Calculated properties

[r2SCAN] hexagonal GaSiTi₆ (P6̄m2): elongation of the equilibrium morphology = 1.05, flatness of the minimum-surface-energy crystal shape = 1, Wulff-averaged surface energy = 2.08 J m⁻², formation energy at a particle size of 5 nm = -0.158 eV per atom, sphericity (Wulff construction) = 0.96
[r2SCAN] cubic Cu₇Si (Fm3̄m): elongation of the equilibrium morphology = 1, flatness of the minimum-surface-energy crystal shape = 1, Wulff-averaged surface energy = 1.52 J m⁻², formation energy at a particle size of 5 nm = 0.102 eV per atom, sphericity (Wulff construction) = 0.93, relative area of the {100} form in the equilibrium morphology = 16.9 %
[r2SCAN+U] α-MnMoO₄: elongation of the equilibrium morphology = 1.67, flatness of the minimum-surface-energy crystal shape = 1.03, proportion of the equilibrium particle surface occupied by the dominant facet type = 74 %, Wulff-averaged surface energy = 0.30 J m⁻², formation energy at a particle size of 5 nm = -2.009 eV per atom, sphericity (Wulff construction) = 0.79
[r2SCAN+rVV10] NiCu2 (P-3m1): elongation of the equilibrium morphology = 1, flatness of the minimum-surface-energy crystal shape = 1.063, Wulff-averaged surface energy = 2.18 J m⁻², formation energy at a particle size of 5 nm = 0.211 eV per atom, sphericity (Wulff construction) = 0.93
[r2SCAN+rVV10] hexagonal Sb₃Te₃Y₁₀ (P6̄2m): elongation of the equilibrium morphology = 1, flatness of the minimum-surface-energy crystal shape = 1, proportion of the equilibrium particle surface occupied by the dominant facet type = 40 %, Wulff-averaged surface energy = 1.02 J m⁻², formation energy at a particle size of 5 nm = -0.910 eV per atom, sphericity (Wulff construction) = 0.96
[r2SCAN+rVV10] rhombohedral Au₄K₂Sr (R3̄m): elongation of the equilibrium morphology = 1, flatness of the minimum-surface-energy crystal shape = 4.59, proportion of the equilibrium particle surface occupied by the dominant facet type = 68 %, Wulff-averaged surface energy = 0.25 J m⁻², formation energy at a particle size of 5 nm = -0.346 eV per atom, sphericity (Wulff construction) = 0.66
[r2SCAN] tetragonal AlCuFe (P4/nmm): elongation of the equilibrium morphology = 1.02, flatness of the minimum-surface-energy crystal shape = 1, proportion of the equilibrium particle surface occupied by the dominant facet type = 33 %, Wulff-averaged surface energy = 1.81 J m⁻², formation energy at a particle size of 5 nm = -0.026 eV per atom, sphericity (Wulff construction) = 0.94
[r2SCAN] Mn3Co3Ga2 (Pmmm): elongation of the equilibrium morphology = 1.02, flatness of the minimum-surface-energy crystal shape = 1.05, Wulff-averaged surface energy = 1.76 J m⁻², formation energy at a particle size of 5 nm = -0.028 eV per atom, sphericity (Wulff construction) = 0.93
[r2SCAN+rVV10] tetragonal Cu₅S₄ (I4̄2m): elongation of the equilibrium morphology = 1, flatness of the minimum-surface-energy crystal shape = 1.037, proportion of the equilibrium particle surface occupied by the dominant facet type = 45 %, Wulff-averaged surface energy = 0.70 J m⁻², formation energy at a particle size of 5 nm = -0.181 eV per atom, sphericity (Wulff construction) = 0.95
[r2SCAN+rVV10] Ca2Y3Te6 (C2/m): elongation of the equilibrium morphology = 1.01, flatness of the minimum-surface-energy crystal shape = 1.01, proportion of the equilibrium particle surface occupied by the dominant facet type = 61 %, Wulff-averaged surface energy = 0.524 J m⁻², formation energy at a particle size of 5 nm = -1.614 eV per atom, sphericity (Wulff construction) = 0.84
[r2SCAN] tetragonal B₂Mo₂Ta (P4/mbm): elongation of the equilibrium morphology = 1, flatness of the minimum-surface-energy crystal shape = 1.06, proportion of the equilibrium particle surface occupied by the dominant facet type = 41 %, Wulff-averaged surface energy = 2.84 J m⁻², formation energy at a particle size of 5 nm = -0.234 eV per atom, sphericity (Wulff construction) = 0.95
[r2SCAN+rVV10] monoclinic GeS₅Sc₅ (C2/m): elongation of the equilibrium morphology = 1.02, flatness of the minimum-surface-energy crystal shape = 1.07, proportion of the equilibrium particle surface occupied by the dominant facet type = 34 %, Wulff-averaged surface energy = 0.837 J m⁻², formation energy at a particle size of 5 nm = -1.854 eV per atom, sphericity (Wulff construction) = 0.82
[r2SCAN] cubic OPbYb₃ (Pm3̄m): elongation of the equilibrium morphology = 1, flatness of the minimum-surface-energy crystal shape = 1, Wulff-averaged surface energy = 1.046 J m⁻², formation energy at a particle size of 5 nm = -1.534 eV per atom, sphericity (Wulff construction) = 0.98
[r2SCAN+rVV10] orthorhombic Cu₂SSe₂Sn (Cmc2₁): elongation of the equilibrium morphology = 1.01, flatness of the minimum-surface-energy crystal shape = 1.23, proportion of the equilibrium particle surface occupied by the dominant facet type = 30 %, Wulff-averaged surface energy = 0.436 J m⁻², formation energy at a particle size of 5 nm = -0.260 eV per atom, sphericity (Wulff construction) = 0.89
[r2SCAN] orthorhombic Al₃CoLaSi (Pmma): elongation of the equilibrium morphology = 1.02, flatness of the minimum-surface-energy crystal shape = 1.2, proportion of the equilibrium particle surface occupied by the dominant facet type = 31 %, Wulff-averaged surface energy = 1.108 J m⁻², formation energy at a particle size of 5 nm = -0.287 eV per atom, sphericity (Wulff construction) = 0.94
[r2SCAN+rVV10] Pt2Mo-type MoNi₂ (Immm): elongation of the equilibrium morphology = 1.01, flatness of the minimum-surface-energy crystal shape = 1.078, proportion of the equilibrium particle surface occupied by the dominant facet type = 34 %, Wulff-averaged surface energy = 3.12 J m⁻², formation energy at a particle size of 5 nm = 0.249 eV per atom, sphericity (Wulff construction) = 0.95
[r2SCAN+rVV10] orthorhombic Ca₂HfO₄ (Pbam): elongation of the equilibrium morphology = 1.23, flatness of the minimum-surface-energy crystal shape = 1.01, proportion of the equilibrium particle surface occupied by the dominant facet type = 30 %, Wulff-averaged surface energy = 1.41 J m⁻², formation energy at a particle size of 5 nm = -3.435 eV per atom, sphericity (Wulff construction) = 0.924
[r2SCAN] orthorhombic ordered Hf₂.₅Zr₁.₅N (Ibam): elongation of the equilibrium morphology = 1.03, flatness of the minimum-surface-energy crystal shape = 1.002, proportion of the equilibrium particle surface occupied by the dominant facet type = 42 %, Wulff-averaged surface energy = 1.71 J m⁻², formation energy at a particle size of 5 nm = -0.467 eV per atom, sphericity (Wulff construction) = 0.91
[r2SCAN+rVV10] SrIn3 (P63/mmc): elongation of the equilibrium morphology = 1.1, flatness of the minimum-surface-energy crystal shape = 1, proportion of the equilibrium particle surface occupied by the dominant facet type = 39 %, Wulff-averaged surface energy = 0.684 J m⁻², formation energy at a particle size of 5 nm = -0.284 eV per atom, sphericity (Wulff construction) = 0.95
[r2SCAN] MAX-phase CGaTa₂: elongation of the equilibrium morphology = 1.25, flatness of the minimum-surface-energy crystal shape = 1, proportion of the equilibrium particle surface occupied by the dominant facet type = 50 %, Wulff-averaged surface energy = 2.31 J m⁻², formation energy at a particle size of 5 nm = -0.314 eV per atom, sphericity (Wulff construction) = 0.93
[r2SCAN] monoclinic Ca₂MoN₃ (C2/c): elongation of the equilibrium morphology = 1.02, flatness of the minimum-surface-energy crystal shape = 1.41, proportion of the equilibrium particle surface occupied by the dominant facet type = 21 %, Wulff-averaged surface energy = 0.874 J m⁻², formation energy at a particle size of 5 nm = -0.959 eV per atom, sphericity (Wulff construction) = 0.90
[r2SCAN+rVV10] orthorhombic CaPb₃Se₄ (Cmmm): elongation of the equilibrium morphology = 1.01, flatness of the minimum-surface-energy crystal shape = 1.07, Wulff-averaged surface energy = 0.423 J m⁻², formation energy at a particle size of 5 nm = -0.967 eV per atom
[r2SCAN+rVV10] rhombohedral Ni₃S₃Tl (R3̄): elongation of the equilibrium morphology = 1, flatness of the minimum-surface-energy crystal shape = 1.78, proportion of the equilibrium particle surface occupied by the dominant facet type = 37 %, Wulff-averaged surface energy = 0.511 J m⁻², formation energy at a particle size of 5 nm = -0.321 eV per atom, sphericity (Wulff construction) = 0.88
[r2SCAN+rVV10] rhombohedral OZr₃ (R3̄c): elongation of the equilibrium morphology = 1.06, flatness of the minimum-surface-energy crystal shape = 1, Wulff-averaged surface energy = 2.113 J m⁻², formation energy at a particle size of 5 nm = -1.262 eV per atom, sphericity (Wulff construction) = 0.96